First-principles data

gaseous Ir(OH)2⁺, singlet, cation of: dihydroxoiridium; ωB97X-D3(BJ); Ir-O distance (center to ligand): 1.714 Å; O-Ir-O angle: 180 degrees
CH$_3$OH adsorbed on Ru(10$\bar{1}$5) in the presence of 1.8 preadsorbed ethylbenzene molecules per nm², 1.69 nm² cell, PhEt: ethylbenzene; r2SCAN+rVV10//rev-vdW-DF2 (remark: the same calculation in rev-vdW-DF2 missed its lab check on clean surfaces); adsorption energy (negative if bound): -0.79 eV
Mo(110) (clean surface), reaction Mo(NtBu)2(NMe2)2 → Mo(NtBu)(NMe2)2* + NtBu* (Mo(NtBu)2(NMe2)2 = bis(tert-butylimido)bis(dimethylamido)molybdenum) at a full inhibitor layer of butanethiol (bound by BuSH → C4H9S* + ½ H2; 5.9 per nm²), 1.54 nm² surface unit cell, gas-phase pressure of 10 Pa; transition-state theory on r2SCAN+rVV10 (remark: not checked against measurements; a surface atom is drawn up, over an unknown barrier; from a constrained structure, not a true saddle; the top may be a constrained point on the way into the layer; with estimated vibrations); log10 of the prefactor of the reaction from the adsorbed state in s⁻¹ (250 °C): 9.5; log10 of the rate constant of the reaction from the adsorbed state in s⁻¹ (250 °C): -75.5
the gas-phase reaction Hf(OMe)4(NHMe2) → Hf(OMe)4 + HNMe2; a collision-limit estimate on r2SCAN-D4//PBE0-D3(BJ) (remark: not checked against measurements); log10 of an upper bound on the high-pressure rate constant in s⁻¹ (200 °C): 9.8; log10 of an upper bound on the high-pressure rate constant in s⁻¹ (300 °C): 11.2; log10 of an upper bound on the high-pressure rate constant in s⁻¹ (400 °C): 12.1